Calculated properties

Within HISS, an interface-adjacent H interstitial in the Al2O3/Al0.25Ga0.75N(0001) heterostructure (1.4 Å into the amorphous Al2O3 from interface 1, the Ga face, (0001), of Al0.25Ga0.75N against Al2O3, bonded to 1 H at charge +1, bonded to 1 Al + 1 Ga at charge -1) (remark: one site in one model; a metastable level in HSE06; the defect moves or rebonds away from this site; the same calculation in HSE06 missed its lab check) is found to have a +1/0 CTL relative to the Al0.25Ga0.75N VBM of 3.71 eV.
single Co atom on suspended monolayer h-BN with a six-atom nanopore (one ring missing) (at its adsorption site) was studied in r²SCAN+rVV10, where its net Bader charge of Co equals 0.78 e, its Hirshfeld spin moment of Co equals 2.08 Bohr magnetons, its N↑ − N↓ equals 1 Bohr magnetons and its d_min(Co–N) equals 1.89 Å.
gaseous CuBr (name: copper monobromide) was studied in CCSD(T)//ωB97X-D3(BJ) (remark: not checked against measurements; includes a large, rough spin-orbit shift), where its adiabatic IE equals 9.56 eV.
TaCl5 in C2/m was studied in r²SCAN+rVV10//rev-vdW-DF2 (remark: not checked against measurements; has imaginary modes), where its formation energy equals -1.65 eV/atom. In experiments on TaCl5 (C2/m), the formation enthalpy is -858 kJ/mol (monoclinic).